DFT results

When the V_Se defect in Mg2ZnSeS2 [Cmc2_1, No. 36] is calculated with HSE, the ε(+2/0) − E_v is 2.09 eV, the E_c − ε(+2/0) is 1.72 eV, the ε(0/-1) − E_v is 3.67 eV, the E_c − ε(0/-1) is 0.14 eV, the ε(-1/-2) − E_v is 3.78 eV and the E_c − ε(-1/-2) is 0.04 eV.